1. Co2AsTe2 (#194), two-dimensional crystal, 1 layer: HSE06+D3(BJ) (remark: doubtful) E_vac − E_F 5.02 eV
2. Al2CuPt3 (#123), (110) surface, 4.0 Å film: r²SCAN E_vac − E_F 4.85 eV
3. Au3Ga2Al, (001) film, about 10 Å thick ({001} on the underlying tetragonal axes), with Ag for the outermost Au: GGA-PBEsol E_vac − E_F 3.75 eV
4. MoPt2Si2Ge, (010) film, about 9 Å thick (on the ordered crystal's own axes): GGA-PBEsol E_vac − E_F 4.24 eV